First-principles data

wurtzite gallium nitride in P6₃mc, lead dopant on a gallium site, charge 0, spin 1/2, about C3v symmetry, nucleus: Ga with 4 N at 1.92 to 1.96 Å, 3.96 Å from the atom with the most spin, mean of 6 alike / PBEsol on HSE06 geometries (remark: the isotropic part lacks core polarization) / isotropic ⁶⁹Ga hyperfine coupling a: -10.7 MHz / axial ⁶⁹Ga hyperfine coupling b (A∥ = a + 2b): 0.43 MHz
β-gallium oxide in C2/m, tungsten dopant on a gallium site, charge 0, spin 3/2, on the Ga site with 6 O at a mean 2.00 Å, about Cs symmetry, nucleus: Ga with 4 O at 1.82 to 1.86 Å, 3.4 Å from the atom with the most spin, mean of 2 alike / hybrid DFT (HSE06) (remark: the isotropic part lacks core polarization) / isotropic ⁶⁹Ga hyperfine coupling a: 25.8 MHz / axial ⁶⁹Ga hyperfine coupling b (A∥ = a + 2b): 0.96 MHz